Computed values

A-type La2O3, V_La-mediated B_La diffusion, path: the lowest for long-range travel within one plane, charge -3 by r2SCAN (remark: a rival form or path lies close; it may have changed its form; not checked against measurements) → migration barrier E_m (ε_biaxial = +2%, (001) plane) 1.845 eV
aqueous conversion of [Si(C6H4O2)3]²⁻ (octahedral, singlet, ligand bound by 6 phenolic O) to [Si(C6H4O2)2(C6H5O2)(OH)]²⁻ (octahedral, singlet, ligand bound by 5 phenolic O, protonated at phenolic O), balanced by liquid water; ligand, in any protonation state: catecholate by r2SCAN-D4/SMD//B3LYP-D4 with no outer waters (remark: not checked against measurements) → ΔG⦵ at 25 °C 29.7 kJ/mol
2×1 reconstruction of the clean Si(001) surface, reaction Si3H8(g) → Si2H5* + SiH3* (dissociative adsorption; the two halves go to facing atoms of two dimer rows) at whichever two nearby dimer atoms give the lowest path (bare Si and bare Si), 2.36 nm² cell by transition-state theory on RPBE//r2SCAN+rVV10 (remark: r2SCAN+rVV10 missed its lab check on barriers; a lower path may exist; a state with two lone dangling bonds may have a lower, spin-polarized form; its electronic state is in doubt) → log10 r (r in s⁻¹ per free site), from the gas phase at 1 Torr and 400 °C -9.6, log10 r (r in s⁻¹ per free site), from the gas phase at 1 Torr and 600 °C -7.0, log10 r (r in s⁻¹ per free site), from the gas phase at 1 Torr and 800 °C -5.4, log10 r (r in s⁻¹ per free site), from the gas phase at 1 Torr and 1000 °C -4.2
bare W(110) slab, reaction BuSH → C4H9* + S* + H* (in which further bonds part too; BuSH = butanethiol), 1.13 nm² cell, gas at 10 Pa by transition-state theory on optB88-vdW//r2SCAN+rVV10 (remark: r2SCAN+rVV10 missed its lab check on sticking probabilities; a lower path may exist; other bonds change too; with estimated vibrations) → lg(r_net / s⁻¹) per site, competing pathways excluded, T = 150 °C 2.3, lg(r_net / s⁻¹) per site, competing pathways excluded, T = 250 °C 4.1, lg(r_net / s⁻¹) per site, competing pathways excluded, T = 350 °C 4.3, lg(r_net / s⁻¹) per site, competing pathways excluded, T = 450 °C 4.2
reaction Al(Me-amd)(CH3)* → Al(CH3)* + Me-amd* on Ni(111), Me-amd: N,N'-dimethylacetamidinate by harmonic transition-state theory on r2SCAN+rVV10//rev-vdW-DF2 (remark: the same calculation in rev-vdW-DF2 missed its lab check on barriers) → log10 of the forward rate coefficient in s⁻¹ at 200 °C 9.8, log10 of the forward rate coefficient in s⁻¹ at 300 °C 10.4, log10 of the forward rate coefficient in s⁻¹ at 400 °C 10.9, log10 of the reverse rate constant in s⁻¹ at 300 °C, per site at unit coverages 9.8
the gas-phase dissociation In(OEt)⁻ → In + OEt⁻ by ωB97M-V//ωB97X-D3(BJ) (remark: not checked against measurements) → energy of dissociation at 0 K 1.93 eV
hydroxylated monoclinic HfO2(001), with 7.6 bridging OH per nm², reaction O-H* + AlMe3 → O-AlMe2* + CH4 (first ligand exchange), 1.06 nm² cell by r2SCAN+rVV10 → ε_HOMO of the starting slab relative to the vacuum level -7.11 eV, lowest unoccupied orbital energy of the unreacted slab on the vacuum scale -2.31 eV, highest occupied orbital energy E_HOMO of the reacted slab (vacuum level at zero, any gaseous product desorbed) -6.12 eV, lowest unoccupied eigenvalue of the final-state slab (E_vac = 0, any gas-phase product removed) -2.95 eV
aqueous cleavage of the Al-O bond of Al(OH)2(H2O)-OSi(OH)3 (a cluster model of a silicate of Al) by acid hydrolysis with H3O⁺, 3 further explicit waters, etchant at 1 mol/L, hydrolysis by ωB97M-V/SMD//B3LYP-D4 (remark: this method missed its lab check; the metal has fewer neighbors than in many solids, so may react far more easily than its film; the metal may hold too few waters; ωB97M-V's barriers on metals are below measured ones; forms with a further bridge, which can be much lower, were left out) → gas-phase electronic energy term in the Gibbs free energy barrier ΔG‡ at 25 °C 68.9 kJ/mol, implicit-solvent correction to the activation free energy at 25 °C -6.0 kJ/mol, ΔZPE‡ at 25 °C -14.5 kJ/mol, thermal enthalpy contribution to the Gibbs free energy of activation at 25 °C 2.6 kJ/mol, activation entropy term −TΔS‡ at 25 °C -10.3 kJ/mol
CHOH* → HCO* + H* on Ru(0001) by harmonic transition-state theory on RPBE//rev-vdW-DF2 → log10 of the forward rate coefficient in s⁻¹ at 200 °C 7.2, log10 of the forward rate coefficient in s⁻¹ at 300 °C 8.3, log10 of the forward rate coefficient in s⁻¹ at 400 °C 9.0, log10 of the reverse rate constant in s⁻¹ at 300 °C, per site at unit coverages 2.0
wurtzite AlN with Ca on 16.7% of the cation sites and Si on 16.7% of the cation sites, (0001) film at -2% biaxial strain, one quasi-random Al32Ca8Si8N48 cell, single domain by LDA (remark: not checked against measurements; functionals disagree widely) → piezoelectric stress constant e33 0.96 C/m2
gas-phase dissociative ionization e⁻ + NEtMe2 → (CH3)2NCHCH3⁺ + H + 2 e⁻, parent molecule: ethyldimethylamine by B2GP-PLYP-D3(BJ)//ωB97X-D3(BJ) (remark: this method's mean absolute error is over its lab check's limit) → thermochemical onset at 0 K 8.84 eV
NH3 on NH/Ir(111) at a precoverage of 7.8 NH/nm², 1.03 nm² cell by RPBE//rev-vdW-DF2 (remark: the same calculation in rev-vdW-DF2 missed its lab check on clean surfaces) → adsorption energy E_ads (negative = bound) 0.13 eV, change in E_ads with respect to the pristine surface (positive = less strongly bound) 0.86 eV
C interstitial at the Σ11 (113)/[1-10] symmetric tilt GB in NiSi2 (fluorite structure), one solute atom per 0.72 nm² by PBEsol (remark: not checked against measurements) → solute-induced change in the work of separation per solute atom in the Rice-Wang model, solute staying where cleavage leaves it (negative = embrittling) 0.11 eV
Ruddlesden-Popper Ba2TiO4, (001) film at +2% biaxial strain, space group Cmcm, the ideal Ruddlesden-Popper cell's axes a ≤ b by PBEsol (remark: the same calculation in r2SCAN+rVV10 missed its lab check; r2SCAN+rVV10 missed a lab check of how strain shifts anatase's soft mode) → soft-mode frequency along the a axis 128 cm⁻¹, frequency of the soft mode polarized along b 128 cm⁻¹, soft TO mode frequency for E ∥ c 183 cm⁻¹, soft-mode fraction of the ionic dielectric constant along a 0.45, soft-mode share of the b-axis lattice permittivity 0.45, soft-mode dielectric strength normalised to the sum over all polar phonons (E ∥ c) 0.51
gas-phase dissociative electron attachment e⁻ + Ga(NMe2) → Ga + NMe2⁻ by ωB97M-V//ωB97X-D3(BJ) (remark: not checked against measurements) → thermochemical onset at 0 K 2.60 eV
amorphous oxide with a metal composition of In:Ga:Zn = 5:1:6, In atom (with a share of the trapped electrons; neighbours O at 2.07, 2.13, 2.18 and 2.28 Å; nearest metal Ga at 2.70 Å; 1.83 Å from the defect) at an O vacancy (charge 0; the missing O was bonded to 2 In, 1 Ga and 1 Zn; nearest metals Ga at 1.6 Å, In at 1.8 Å, Zn at 2.3 Å, In at 2.7 Å and In at 3.5 Å) by HSE06 on r2SCAN geometries (remark: such values missed their lab check, which had only other elements; a learned potential made the glass) → C_Q (e²qQ/h) of ¹¹⁵In 374 MHz, quadrupole asymmetry parameter η 0.26